OH-terminated monoclinic ZrO₂(1̄11) (4.5 bridging OH nm⁻²), band of the antisymmetric Hf-O stretch of O bonded to Hf and Zr (mixed with the Zr-O stretch of O bonded to Hf and Zr; antisymmetric Zr-O stretch of O bonded to Hf and three Zr; 2 modes per cell) at the reacting site after the step O-H* + O-HfCl3* → (O)2HfCl2* + HCl (earlier: HfCl4 binds at O-H and loses Cl as HCl), 1.3 nm² supercell by PBEsol (remark: the product may have lower forms) => mean length of the stretching bonds 1.986 Å
monoclinic As2Se3 (P21/c), Be on As's site, on the 4e site with 3 Se neighbours at a mean 2.42 Å by DD-RSH-CAM (remark: this method missed its lab check) => transition level above valence band (+1/-1) 0.57 eV, transition level below conduction band (+1/-1) 1.59 eV